Simulation summary

Calculations on TiRu$_3$O$_8$ (space group P2/m) with vdW-DF2 yield a density of states within about 0.4 eV of the Fermi level of 0.570 states/eV per atom.